crystal  case  functional  remark  result
clean TiN(100)  reaction Ru(tmm)(CO)3 → Ru(tmm)(CO)2* + CO* (Ru(tmm)(CO)3 = tricarbonyl(trimethylenemethane)ruthenium) at a full inhibitor layer of 1,3-diisopropylimidazol-2-ylidene (bound by IiPr → C9H15N2* + ½ H2; 1.7 per nm²), lateral cell area: 1.78 nm²  r2SCAN+rVV10  not checked against measurements; its electronic state is in doubt  ΔE, separated reactants → adsorbed products -0.04 eV
hydroxylated hexagonal La2O3(0001) slab with a surface OH concentration of 10.0 nm⁻²  reaction [C6H6N]* + Ru(EtCp)2 → EtCp* + [C6H6N]Ru(EtCp) (Ru(EtCp)2 = bis(ethylcyclopentadienyl)ruthenium) at a full inhibitor layer of aniline (bound by aniline + OH* → C6H6N* + H2O; 3.3 per nm²), less one molecule per cell,, lateral cell area: 1.20 nm²  optB88-vdW//r2SCAN+rVV10  not checked against measurements; the slab has a lower form; the surface has many forms, and lower ones may exist  net reaction energy with reactants and products at infinite separation 2.60 eV